DFT results

* Hf-for-Si substitution near the HfO2/Si(001) interface, 2.7 Å into the Si from interface 2, the lower (001) face of Si against HfO2, at a site bonded to 4 Si: r2SCAN (remark: one site in one model; shallow levels aren't counted) charge state stable for all Fermi levels in the Si band gap 0.00 e
* interstitial O near the interface of HfO2/SiO2 on Si(001), 0.9 Å into the amorphous HfO2 from interface 2, the first interface of SiO2 with HfO2, bonded to 1 Hf + 1 O + 1 Si at charge 0, bonded to 1 Hf + 2 Si at charge -2: HISS (remark: one site in one model; shallow levels aren't counted; includes a wider rearrangement of the stack; the defect moves or rebonds away from this site; its depth differs with its charge) charge state stable for all Fermi levels in the Si band gap -2 e
* an O vacancy with added H and Cl near the interface of Si4O5N2 on Si(001), 0.3 Å into the amorphous Si4O5N2 from interface 1: HISS (remark: one site in one model; shallow levels aren't counted; its depth differs with its charge) charge state stable for all Fermi levels in the Si band gap 0.00 e
* vacant O site near the junction of SiO2 with the (001) surface of Si, within a-SiO2, 3.1 Å beyond interface 2, first shell of 2 Si: r2SCAN (remark: one site in one model; shallow levels aren't counted) charge state stable for all Fermi levels in the Si band gap 0.00 e